Calculated properties

Within PBEsol, a (100) film of Ta3Mo (about 9 Å thick ({110} on the underlying cubic axes), with V for the outermost Mo) is found to have a vacuum work function of 4.79 eV.

Within PBEsol, a (100) slab of YZrBi [P4/nmm, #129] (film 8.6 angstroms in thickness) is found to have a vacuum work function of 3.68 eV.

A (100) slab of SrMg₄Ga₂ [Cmmm, #65] (film 9.0 angstroms in thickness) was studied in r2SCAN, where its vacuum work function equals 3.33 eV.

Within rVV10, a 2D slab of BiTeSe₄ [P1̄, #2] (3-layer) is found to have a vacuum work function of 5.85 eV.

Within r2SCAN, a (101̄0)-cut slab of Mg₃Y₃Zn₂Al (around 13 Å in thickness, indices relative to the ordered structure's axes, outermost Y exchanged for Gd) (remark: doubtful: the cells may differ in a second way, such as a distortion that only some of them made, so their differences needn't come from the stated change) is found to have a vacuum work function of 3.58 eV.

A (101̄0) slab of Mg₃La₃PdIn₂ [P6̄2m, #189] (film 13.2 angstroms in thickness) was studied in r2SCAN+SOC, where its vacuum work function equals 2.98 eV.

Within HISS, a (100) slab of ScHfSn [P4/nmm, #129] (film 8.4 angstroms in thickness) is found to have a vacuum work function of 3.89 eV.

A 2D slab of HfTiV₂Se₈ [C2/m, #12] (2-layer) was studied in vdW-DF-cx, where its vacuum work function equals 5.57 eV.